Simulation summary

* V_Al–O_N defect pair at the 180° domain wall on the (11$\bar{2}$0) plane of wurtzite AlN, one defect pair per 107 Å² of armchair inversion boundary, overall charge -2, nonpolar parent-cell positions (0.333, 0.667, 0) and (0.333, 0.667, -0.5): r2SCAN+rVV10 distance from O to its nearest bonded neighbor at the lowest-energy domain-wall site 1.81 angstrom, Bader partial charge of the oxygen atom at its most favorable site at the domain wall -1.76 e, distance from O to its nearest bonded neighbor in the preferred domain 1.82 angstrom, Bader charge on O in the energetically favored domain -1.76 e
* aqueous-phase complex formation equilibrium [Ru(H$_{2}$O)$_{6}$]³⁺ + CH$_{3}$S⁻ ⇄ [Ru(CH$_{3}$S)(H$_{2}$O)$_{5}$]²⁺ + H$_{2}$O, ligand, in any protonation state: methanethiolate: r2SCAN-D4/SMD//B3LYP-D4 with no outer waters (remark: the same calculation in ωB97M-V/SMD missed its lab check; the method's mean absolute error on like measurements is 8.8 log units) log₁₀ K$_{bind}$ (25 °C) 39.6
* Si$_{0.5}$Ge$_{0.5}$(100)-(2×1), initially with one H on each dimer atom, in which 6.5 H per nm² have been swapped for Br, A = 1.23 nm² per surface cell: r2SCAN+rVV10 (remark: one random arrangement of the alloy; this method missed its lab check on level shifts) E$_{vac}$(modified) − E$_{vac}$(unmodified), each relative to the potential deep in the slab 1.07 eV
* dried a-SiO$_{2}$ substrate with strained Si exposed at the surface and free OH at 1.4 groups/nm², reaction SiH3Me → SiCH5* + H* (SiH3Me = methylsilane), slab cell with a surface area of 1.45 nm²: rev-vdW-DF2//r2SCAN+rVV10 (remark: r2SCAN+rVV10 missed its lab check on barriers; one patch of a glass that a learned potential made; the slab has a lower form) E$_{a}$ from the adsorbed state 0.38 eV, transition-state energy relative to the separated reactants 0.00 eV
* clean TiN(100), reaction Ru(dmbd)(CO)3 → Ru(dmbd)(CO)2* + CO* (dissociative adsorption; dmbd = 2,3-dimethylbutadiene), lateral cell area of 1.16 nm²: transition-state theory on r2SCAN+rVV10 (remark: this method missed its lab check on barriers) log10 of the rate constant in s⁻¹ from the adsorbed state at 100 °C 2.8, log10 of the rate constant in s⁻¹ from the adsorbed state at 200 °C 5.1, log10 of the rate constant in s⁻¹ from the adsorbed state at 300 °C 6.5, log10 of the rate constant in s⁻¹ from the adsorbed state at 400 °C 7.6
* bare W(110) versus amorphous Si$_{3}$N$_{4}$ with 4.3 NH$_{2}$ and 4.3 NH per nm², initial uptake of tris(dimethylamino)silane after the inhibitor aniline (100 Pa; a layer with a one-molecule gap in each cell wherever it stays), precursor partial pressure 10 Pa: transition-state theory on rev-vdW-DF2//r2SCAN+rVV10 (no better than guessing on published processes) (remark: this method missed its lab check on sticking probabilities; first steps on ideal surfaces, not a film's selectivity; one patch of a glass that a learned potential made; the reference surface relaxed to a lower form; the slab has a lower form; this approach missed its lab check on selectivity; uptake on W(110) is rough) orders of magnitude by which uptake on W(110) is faster than on Si$_{3}$N$_{4}$ at 150 °C 12.9, orders of magnitude by which uptake on W(110) is faster than on Si$_{3}$N$_{4}$ at 250 °C 11.7, orders of magnitude by which uptake on W(110) is faster than on Si$_{3}$N$_{4}$ at 350 °C 10.9
* amorphous oxide with a metal composition of In:Ga:Zn = 1:4:1, O atom (of a hydroxyl; neighbours Ga at 1.86 Å (which has 4 O), Zn at 1.99 Å (4 O); H at 0.984 Å; 0.98 Å from the defect) at interstitial H (charge -1; as a hydroxyl; nearest metals Ga at 2.4 Å, Zn at 2.5 Å, Zn at 2.5 Å, Ga at 2.8 Å and In at 3.0 Å): r2SCAN (remark: such values missed their lab check; a learned potential made the glass; it may ionize in a larger cell; metals trap two of the electrons, and in HSE06 such forms are almost never as stable as charge +1) ¹⁷O quadrupole coupling C_Q (eQV_zz/h) 6.66 MHz, quadrupolar asymmetry parameter η$_{Q}$ 0.65
* SiH3CH3 adsorbed on Si-terminated IrSi(011) (axes b < a < c): rev-vdW-DF2 (remark: this method missed its lab check on binding energies) harmonic Gibbs free energy of adsorption at 10 Pa and 200 °C 0.70 eV, harmonic Gibbs free energy of adsorption at 10 Pa and 300 °C 0.92 eV, harmonic Gibbs free energy of adsorption at 10 Pa and 400 °C 1.13 eV